compound, symmetry, lab value, functional, result
Cs₇Au₄F, C2/m, -, r2SCAN, states at Fermi level with spin-orbit coupling 0.56 per eV per atom
Nb8Au, I4/mmm, -, r2SCAN, states at the Fermi level per eV per atom of its element (Nb 4d) 0.77; states at the Fermi level per eV per atom of its element (Au 5d) 0.14
CoTeO3, Pnma, -, r2SCAN+U, shear modulus 53.7 GPa; Young's modulus 137 GPa; Poisson ratio 0.27; density 6.41 g/cm³; hydrostatic bulk modulus 100 GPa; universal anisotropy index 0.34
Ca2Pd3Au, R-3m, -, r2SCAN, permittivity at 633 nm (ε1) -7.9; permittivity at 633 nm (ε2) 16
C16H14N4O, P21, -, r2SCAN+rVV10, "electrons per atom (filled shells, C 2p) 2.8; band centre from the valence band top (filled shells, C 2p) -4.46 eV; electrons per atom (filled shells, H 1s) 0.7; band centre from the valence band top (filled shells, H 1s) -5.95 eV; electrons per atom (filled shells, O 2p) 4.2; band centre from the valence band top (filled shells, O 2p) -4.49 eV"
LiTl₂V₃F₁₂, R3̄m, -, r2SCAN+U, mean Bader basin volume (Li) 3.0 Å³; mean Bader basin volume (Tl) 34.3 Å³; mean Bader basin volume (V) 7.7 Å³; mean Bader basin volume (F) 14.7 Å³
Ag₃GeF₉, C2/c, -, r2SCAN, formation energy -1.8 eV/atom
Ta₂O₅, Pbam, "Ta2O5 (phase not stated): shear modulus = 58 GPa (effective C44 of textured sputtered film, surface acoustic waves), Young's modulus = 116 GPa (film, ion-beam sputtered, 150 nm on fused silica, nanoindentation continuous stiffness), Poisson's ratio = 0.23 (deposited film), density = 8.2 g/cm³ (given as specific gravity)", r2SCAN, shear modulus 22.2 GPa; Young's modulus 50.2 GPa; Poisson ratio 0.13; density 6.06 g/cm³; hydrostatic bulk modulus 21.3 GPa; universal anisotropy index 10